| Crystal | Space group | System | Method | Remark | Result |
|---|---|---|---|---|---|
| a-SiO2 surface, OH coverage 4.1 nm⁻² | - | reaction O-H* + O-AlMe(OiPr)* → (O)2Al(OiPr)* + CH4 (later ligand exchange; following O-H* + AlMe2(OiPr) → O-AlMe(OiPr)* + CH4; the grafted Al is bonded to one O and one OH of the surface), lateral cell area of 1.45 nm² | r2SCAN+rVV10 | one patch of a glass that a learned potential made | Bader charge of reacting Al (TS) 2.55 e; Bader charge of reacting C (TS) -0.75 e |
| SiBr(ads) → Br(ads) + Si(ads) on Mo(110) with 14.3 Si atoms per nm² preadsorbed | - | lateral cell area: 1.12 nm² | harmonic transition-state theory on optB88-vdW//rev-vdW-DF2 | the same calculation in rev-vdW-DF2 missed its lab check on clean surfaces' barriers; the surface itself rearranges; a lower path, on which other bonds change too, may exist | log10 of the rate constant of the forward reaction in s⁻¹ at 200 °C 4.1; log10 of the rate constant of the forward reaction in s⁻¹ at 300 °C 5.6; log10 of the rate constant of the forward reaction in s⁻¹ at 400 °C 6.7 |
| gaseous SbH2Br | - | - | PBE0-D3(BJ) | - | dipole moment μ 2.20 D; highest occupied molecular orbital eigenvalue, ε_HOMO -7.52 eV; theoretical ΔE_HOMO-LUMO 5.57 eV; E_ZPE 37.1 kJ/mol; standard absolute molar entropy, 298 K 290 J/(mol K); harmonic vibrational frequency of the most intense IR band 1955 cm^-1 |
| Co | Fm-3m | cleavage on the (100) plane, cut between atomic planes 1.73 Å apart | r2SCAN+rVV10 on rescaled PBEsol geometries | not checked against measurements | relaxed cleavage energy (sum over both faces, 1×1 cell) 5.62 J m-2; ideal work of separation W_sep to create two unrelaxed surfaces 5.67 J m-2; critical cleavage stress σc for rigid separation, estimated at the PBEsol peak-stress opening 36.4 GPa |
| third intermediate in the aqueous cleavage of the Si-N bond of Si(NHSiH3)2F-NHSiH3 (a cluster model of silicon nitride) by water (helped by H2PO4⁻) | - | 3 further explicit waters, etchant at 1 mol/L, associative path; at this point: adduct | ωB97M-V/SMD//B3LYP-D4 | - | WBI of the Si–N bond to the leaving group 0.70; central Si atomic charge (IAO) 1.79 e; IAO charge on the leaving N -1.16 e; WBI of the newly formed Si–O bond 0.68 |
| Li7Ge2 | Cmmm | r²SCAN meta-GGA geometry, axes labelled b, a, c from longest to shortest | HSE06 + Boltzmann transport with a constant mean free path | the same calculation in r2SCAN missed its lab check; so anisotropic that a polycrystal's value can lie far from the mean | weak-field ordinary Hall coefficient at 295 K with the magnetic field along the a axis -13.8 ×10⁻¹⁰ m³/C; weak-field ordinary Hall coefficient at 295 K with the magnetic field along the b axis -8.52 ×10⁻¹⁰ m³/C; RH (ordinary, B → 0, B ∥ c, T = 295 K, negative if electron-like) 13.1 ×10⁻¹⁰ m³/C; orientation-averaged normal Hall coefficient at 295 K (low field, negative for n-type conduction) -3.10 ×10⁻¹⁰ m³/C |
| self-trapped holes (peroxide, charge state +2) in amorphous In-Ga-O (In:Ga = 3:1) | - | on atoms at most a few Å from an O site at the VB maximum, starting In–O bond distances 2.05/2.14/2.19 Å | DFT-HSE06 | a learned potential made the glass; not checked against measurements, and a related check on crystals missed; one site in one model | Ec − ε(2+/0) 1.05 eV; ε(2+/0) − Ev 1.11 eV |
| Pb on S's site in free-standing monolayer 2H-MoS2 | - | - | r2SCAN+rVV10 | such values missed their lab check | ε(2+/1+) − Ev -0.64 eV; Ec − ε(2+/1+) 2.40 eV; position of the +2/+1 defect transition level relative to E_vac -6.80 eV; ε(1+/0) − Ev 0.27 eV; Ec − ε(1+/0) 1.50 eV; position of the +1/0 defect transition level relative to E_vac -5.89 eV |
| CoSi2 | - | B-steps, running along a close-packed direction with triangular microfacets, on the (111) surface, fluorite structure, unreconstructed, terrace ending in a whole Si-Co-Si layer, one layer high, from the vicinal (221) surface with terraces 10.8 Å wide, second lowest-energy edge termination in PBEsol at midway chemical potentials, whose least coordinated atom is Si with 4 neighbours, with 1 more Si atom per period than the crystal and its terraces would have, mean over the Si atoms with 7 neighbours within 2.76 Å | DFT-PBEsol | - | outward displacement from the bulk position normal to the vicinal surface -0.03 Å; average relative bond-length change Δd/d_bulk -0.8 % |
| β-Si3N4 | P63/m | Ge on Si's site next to interstitial H, in its lowest form at each charge | DFT-r2SCAN | not checked against measurements | charge-state +1 relaxation volume, Fermi level pinned to the valence band edge 6.0 Å³; ΔV_rel (q = +1, EF = EC) 8.3 Å³; linear strain dependence of the formation energy under in-plane biaxial tension on (001), defect charge +1, Fermi level pinned at the valence band edge -167 meV/%; minimum ∂E_form/∂ε over orientations, uniaxial tension along [100] with lateral relaxation, charge state +1, Fermi level at Ev -58 meV/%; maximum strain derivative of the defect formation energy over orientations, uniaxial tension along [100], charge state +1, Fermi level at the VBM -38 meV/% |
| reduced-density amorphous InGaZnO4 (ρ = 5.53 g cm⁻³) | - | O atom (bonded to 1 In, 1 Ga and 1 Zn at 1.83 to 2.06 Å), quenched structure 4, no defects | r2SCAN with semicore states | such values missed their lab check; a learned potential made the glass | C_Q (e²qQ/h) of ¹⁷O 6.19 MHz |
| an isolated pair of neutral Co and La atoms | - | lowest electronic state found, head-on collision, by centre-of-mass energy | scalar-relativistic PBE0 | not checked against measurements | minimum approach distance at an energy of 1 eV 1.629 Å; minimum approach distance at an energy of 3 eV 1.568 Å; minimum approach distance at an energy of 10 eV 1.443 Å; minimum approach distance at an energy of 30 eV 1.274 Å; minimum approach distance at an energy of 100 eV 1.054 Å; minimum approach distance at an energy of 300 eV 0.851 Å |
| the gas-phase dissociative electron attachment e⁻ + TeOF → TeO⁻ + F | - | - | CCSD(T)//ωB97X-D3(BJ) | not checked against measurements | 0 K thermochemical limit for the reaction 2.04 eV |
| Os2B3 | P63/mmc | cell and coordinates from the r²SCAN meta-GGA | r2SCAN + Boltzmann transport with a constant mean free path | this method missed its lab check | apparent carrier concentration from the magnitude of the mean Hall coefficient at 295 K 2.02 ×10²² cm⁻³; carrier Hall mobility normalised to a mean free path of 1 nm at 295 K 1.96 cm²/Vs |
| the gas-phase reaction Zn(iPr)2 + H2O → Zn(iPr)(OH) + C3H8 | - | - | ωB97M-V//PBE0-D3(BJ) | not checked against measurements | reaction enthalpy at 298 K -84.5 kJ/mol; reaction Gibbs free energy at 298 K and 1 bar -91 kJ/mol; reaction Gibbs free energy at 500 K and 1 bar -97 kJ/mol; reaction Gibbs free energy at 700 K and 1 bar -102 kJ/mol |
| m-ZrO2 | - | substitutional ruthenium impurity at the zirconium site (Ru_Zr), M_tot = 1 μ_B at q = -1, M_tot = 0 μ_B at q = -2 | DD-r2SCAN | such values missed their lab check | lattice relaxation energy in charge state -1, starting from the relaxed structure of charge state -2 0.95 eV; Huang–Rhys S of the final charge state -1 after a vertical transition at the geometry of charge state -2 19; ħω_eff, charge state q = -1, along the -1/-2 configuration coordinate 43 meV; lattice relaxation energy in charge state -2, starting from the relaxed structure of charge state -1 0.87 eV; Huang–Rhys S of the final charge state -2 after a vertical transition at the geometry of charge state -1 19; ħω_eff, charge state q = -2, along the -1/-2 configuration coordinate 39 meV |
| P at the Σ5 [001] symmetric tilt grain boundary with (210) boundary plane in fcc Ir | - | occupying Ir lattice sites, 3.03 solutes per nm² | LAK + Landauer transport | the same calculation in r2SCAN missed its lab check on pure metals' clean boundaries; may not be converged | segregation-induced change in GB specific resistance 0.271 fΩ m²; ASR (area-specific resistance) 0.756 fΩ m²; ⟨R⟩, average electron reflection probability 60.4 %; area-normalized Landauer conductance 0.7992 ×10¹⁵ S/m² |
| amorphous ternary oxide containing indium and zinc in a mole ratio of 1 to 1 | - | Zn atom (bonded to 4 O; 2.90 Å from the defect) at interstitial H (charge +1; as a hydroxyl; nearest metals Zn at 2.5 Å, In at 2.6 Å, In at 2.6 Å, Zn at 2.6 Å and Zn at 2.9 Å) | DFT-r2SCAN | not checked against measurements; a learned potential made the glass; includes a lasting rearrangement of the glass; without the cell's charged background, about 0.2 eV higher per unit of positive charge; with the core hole its sign may differ | initial-state contribution to the Zn 1s binding energy shift from the average over Zn atoms in the defect-free film 0.30 eV; initial-state contribution to the Zn 1s binding energy shift, referenced to the same atom with no defect present -0.01 eV |
| wurtzite ZnO alloyed with Li and Ga at 25% and 25% of the cation sites, respectively | - | fully relaxed, single Zn24Li12Ga12O48 SQS | r2SCAN+rVV10 | - | O effective coordination number 3.8; mean bond distance of O to its bonded neighbours 1.925 Å |
| amorphous Ga-Zn oxide (Ga:Zn = 2:1) | - | Ga atom (neighbours O at 1.82, 1.84, 1.89 and 1.91 Å; nearest metal Ga at 3.24 Å; 2.31 Å from the defect) at interstitial H (charge +1; as a hydroxyl; nearest metals Ga at 2.2 Å, Ga at 2.3 Å, Ga at 2.6 Å, Ga at 2.8 Å and Ga at 3.4 Å) | DFT-r2SCAN | not checked against measurements; a learned potential made the glass; without the cell's charged background, about 0.2 eV higher per unit of positive charge; with the core hole its sign may differ | initial-state contribution to the Ga 1s binding energy shift from the average over Ga atoms in the defect-free film 0.07 eV; initial-state contribution to the Ga 1s binding energy shift, referenced to the same atom with no defect present 0.38 eV |
| metathesis reaction Si(OCH3)4 + AlH3 → SiH(OCH3)3 + AlH2(CH3O) in the gas phase | - | - | transition-state theory with Eckart tunneling on ωB97M-V//ωB97X-D3(BJ) | not checked against measurements; overstated, as the saddle lies below the reactants | log10(k∞/cm³ molecule⁻¹ s⁻¹) at 100 °C -10.6; log10(k∞/cm³ molecule⁻¹ s⁻¹) at 200 °C -11.2; log10(k∞/cm³ molecule⁻¹ s⁻¹) at 300 °C -11.6; log10(k∞/cm³ molecule⁻¹ s⁻¹) at 400 °C -11.8 |
| aqueous Ga–As oxidation reaction between H2O2 and the Ga(OH)2(H2O)–AsH2 molecular cluster model of GaAs | - | 1 further explicit water, etchant at 1 mol/L, an alternative to the lowest path found, multistep oxidation | ωB97M-V/C-PCM//B3LYP-D4 | this method missed its lab check; rough, as a constrained structure stands in for a saddle; probably too high, as this functional overestimates saddles with a long O-O bond; the metal has fewer neighbors than in many solids, so may react far more easily than its film; the metal may hold too few waters; ωB97M-V's barriers on metals are below measured ones | Gibbs energy of activation at 25 °C taken as the largest increase from the reactants or any preceding minimum 122.6 kJ/mol |
| N2_ads on ruthenium (10-11) | - | - | rev-vdW-DF2 | - | minimum adsorbate–surface N–Ru distance 2.01 Å; intra-adsorbate N–N bond length 1.28 Å |
| gas-phase dissociative electron attachment e⁻ + SnMe(NH2)2 → SnMe(NH2) + NH2⁻ | - | - | ωB97M-V//ωB97X-D3(BJ) | not checked against measurements | 0 K thermochemical limit for the reaction 0.93 eV |
| monoclinic (P21/c) HfO2 with Pr on 12.5% of the cation sites and compensating vacancies on 3.12% of the O sites | - | stress-free, one quasi-random Hf28Pr4O62 cell | DFT-r2SCAN | - | mean static k value at fixed strain 18.4; lowest principal static dielectric constant at constant strain 15.8; intermediate principal static κ at fixed strain 18.9; largest principal static relative permittivity ε^S 20.5 |
| Si(110) with 100% of its topmost atoms present as Si–H (one H each) | - | band of the symmetric Si-C stretch of CH3 bonded to Si (one mode per cell) at the reacting site after the step Si-H* + SiMe3(NMe2) → Si-SiMe3* + HNMe2, A_cell = 1.3 nm² | r2SCAN+rVV10 | not checked against measurements; this method's intensities are noisy on Si and Ge, and weak ones by twofold or more; the product may have lower forms | IR intensity per cell with the field normal to the surface 4.7 km/mol |
| bcc Mo(110) / 7.5 Cl atoms per nm² / CsCl-type NiAl(110) junction | - | stacking from bottom to top, 9:6 coincidence cell, strain ≤ 2.5%, close-packed rows rotated by 16° from one crystal to the next | DFT-r2SCAN | this method missed its lab check; an idealized interface | W_sep (weakest cleavage plane) 0.26 J m-2 |
| the gas-phase dissociative ionization e⁻ + CH2Br2 → CH2Br + Br⁺ + 2 e⁻ | - | - | ωB97M-V//ωB97X-D3(BJ) | - | 0 K thermochemical limit for the reaction 14.40 eV |
| CH3NCCH2 adspecies on the Al termination of RuAl(100) | - | - | rev-vdW-DF2 | - | minimum adsorbate–surface C–Al distance 2.05 Å; minimum adsorbate–surface N–Al distance 1.97 Å; longest C–H bond in the adsorbed species 1.11 Å; intra-adsorbate C–C bond length 1.43 Å; longest C–N bond in the adsorbed species 1.46 Å |
| single Sc atom on freestanding 1H-NbS2 monolayer with an S divacancy formed by removing the top and bottom S atoms of one column | - | - | RPBE on rev-vdW-DF2 geometries | the same calculation in r2SCAN+rVV10 missed its lab check | saddle-point energy for passing through, measured from the free-atom limit -3.63 eV; transition-state energy for passing through the sheet, relative to an adatom on the pristine sheet 2.52 eV |
| L12 PdCu3 | Pm-3m | r2SCAN structure | DFT-PBEsol | - | ⟨vF⟩ 7.91 ×10⁵ m/s |
| wurtzite GaN | P63mc | interstitial N, charge 0, Cs symmetry, local vibrational mode: the highest of 4, mainly a stretch of N-N | DFT-r2SCAN | - | normalised kinetic energy distribution (KED) weight in the mode for a neighbouring N atom 1.35 Å away from the defect's N 0.51; mode kinetic energy fraction on the defect N 0.48; angle of the mode eigenvector to the crystallographic c axis at the defect's nitrogen atom 47 ° |